First-principles data

According to HSE06 hybrid DFT, an O vacancy close to the interface between SiO₂ and 4H-SiC(11̄00) (site in the amorphous SiO₂ film, 5.5 Å off interface 1, CN = 2 (Si)) (remark: one site in one model; a metastable level; this method missed its lab check) has a (+1/0) charge transition level above the a-SiO₂ VBM of 2.54 eV and an energy from the +1/0 transition level up to the amorphous SiO₂ CBM of 4.93 eV.